Calculations on an N atom (in C3H8N; bonded to 2 C, and to 2 Mo of the surface) of reacted Zr(NEtMe)4 (split into C9H24N3Zr (on Mo and O) and C3H8N (on Mo)) on Mo(110)-(2×1)-O (θ = 1/2, 3-fold hollow sites) (adsorbed at an areal density of 0.55/nm²) with RPBE ΔSCF on r2SCAN+rVV10 geometries (remark: its lab check passed, but had no case like this; other products may be lower) yield a core-level N 1s binding energy (from the Fermi level, calibrated to one measured line) of 398.19 eV. With optB86b-vdW on r2SCAN geometries, we obtain for antimony diffusion via vacancies in Au (Fm-3m) (substituting for Au, as a complex with a vacant Au site) (remark: the same calculation in r2SCAN missed its lab check on differences between solutes) an activation energy of diffusion with equilibrium vacancies of 1.06 eV and an activation energy of diffusion at a fixed vacancy concentration of 0.45 eV. Calculations on a Ga atom (bonded to 4 O; to 5 O without the defect; 2.70 Å from the defect) at an O vacancy with one H 2.8 Å away (charge -1; as H on metal; the missing O was bonded to 1 In, 1 Ga and 2 Zn; the metals nearest to the vacant site are Ga at 1.5 Å, In at 1.8 Å, Zn at 2.7 Å, Zn at 2.9 Å and Zn at 3.0 Å) in amorphous In-Ga-Zn oxide (In:Ga:Zn = 3:1:2) with DFT-r2SCAN (remark: not checked against measurements; a learned potential made the glass; it may ionize in a larger cell; metals trap two of the electrons, and in HSE06 such forms are almost never as stable as charge +1; without the cell's charged background, about 0.2 eV higher per unit of positive charge; with the core hole its sign may differ) yield an initial-state Ga 1s binding-energy shift (relative to its element's mean in the defect-free film) of 0.33 eV and an initial-state Ga 1s binding-energy shift (relative to the same atom without the defect) of -0.06 eV. Calculations on the aqueous reaction HCl + AlCl2(SbH2)(H2O) → AlCl3(H2O) + SbH3 (undissociated molecules at 1 mol/L in pure water, no explicit solvent) with PBE0-D3(BJ)/SMD//B3LYP-D4 (remark: checked against only a few measurements) yield a Gibbs energy of reaction at 25 °C of -98.9 kJ/mol.